{"compound": "Nb6WZn", "space_group": "I4/mmm", "method": "rev-vdW-DF2", "density of states within about 0.4 eV of the Fermi energy [states/eV per atom]": 1.001}
{"compound": "francium copper fluoride (Fr₂CuF₆)", "space_group": "No. 225", "system": "neutral interstitial F (Fᵢ), 36 atoms/cell", "method": "r2SCAN+rVV10", "remark": "doubtful: the cells may differ in a second way, such as a distortion that only some of them made, so their differences needn't come from the stated change", "density of states within about 0.4 eV of the Fermi energy [states/eV per atom]": 0.311}
{"compound": "Y₈C₃Se₄O", "space_group": "No. 166", "method": "hybrid DFT (HSE06)", "density of states within about 0.4 eV of the Fermi energy [states/eV per atom]": 0.225}
{"compound": "intermetallic TiNbMo₅", "space_group": "No. 42", "method": "HLE17", "density of states within about 0.4 eV of the Fermi energy [states/eV per atom]": 0.921}
{"compound": "Mo3VS3Se5", "space_group": "P3m1", "method": "rVV10", "density of states within about 0.4 eV of the Fermi energy [states/eV per atom]": 0.246, "spin polarization ratio near the Fermi energy [%]": -23.49, "maximum local spin moment [μ_B]": 0.741}
{"compound": "InBi", "space_group": "P4/nmm", "system": "Ru substituting for In, 1 in 16", "method": "SOGGA", "density of states within about 0.4 eV of the Fermi energy [states/eV per atom]": 0.455}
{"compound": "In3GaP2Sb2", "space_group": "R3m", "system": "neutral In-on-Ga antisite, 32-atom cell", "method": "DFT (PBEsol)", "density of states within about 0.4 eV of the Fermi energy [states/eV per atom]": 0.052}
{"compound": "rubidium vanadium selenide (RbVSe₂)", "space_group": "No. 70", "method": "hybrid DFT (HSE06)", "remark": "doubtful: the run may have ended in a false, metastable or unconverged electronic or spin state", "density of states within about 0.4 eV of the Fermi energy [states/eV per atom]": 0.005, "maximum local spin moment [μ_B]": 1.867}
{"compound": "scandium zirconium titanium phosphide (ScZrTi₂P₂)", "space_group": "No. 107", "method": "r2SCAN+D3(BJ)", "density of states within about 0.4 eV of the Fermi energy [states/eV per atom]": 0.684}
{"compound": "Sc₄C₂F", "space_group": "No. 166", "system": "neutral vacant C site (Va_C), 28 atoms/cell", "method": "DFT (r2SCAN)", "density of states within about 0.4 eV of the Fermi energy [states/eV per atom]": 0.618}
{"compound": "Ni7Al3", "space_group": "C2/m", "method": "DFT (LDA)", "density of states within about 0.4 eV of the Fermi energy [states/eV per atom]": 0.757}
{"compound": "Ti3SiO", "space_group": "Cmcm", "system": "Ge substituting for Si, 1 in 6", "method": "DFT (r2SCAN)", "density of states within about 0.4 eV of the Fermi energy [states/eV per atom]": 0.474}
{"compound": "intermetallic TaNbCr₂Mo₈", "space_group": "No. 12", "method": "DFT (LDA)", "density of states within about 0.4 eV of the Fermi energy [states/eV per atom]": 0.618}
{"compound": "scandium platinum copper silicide (Sc₂Pt₃CuSi₄)", "space_group": "No. 115", "system": "neutral Sc on the Pt site (Sc_Pt) (5-fold site), 40 atoms/cell", "method": "r2SCAN+D3(BJ)", "density of states within about 0.4 eV of the Fermi energy [states/eV per atom]": 0.410}
{"compound": "intermetallic MgCdSc₃Ag", "space_group": "No. 139", "method": "OFR2", "density of states within about 0.4 eV of the Fermi energy [states/eV per atom]": 0.916, "ΔH_mix relative to Mg₂Sc₃Ag (P4/mmm) and Cd₂Sc₃Ag (P4/mmm) [meV/atom]": -4.920}
{"compound": "Sb₂Ga₂STe₄Se", "space_group": "No. 8", "method": "rev-vdW-DF2", "density of states within about 0.4 eV of the Fermi energy [states/eV per atom]": 0.253}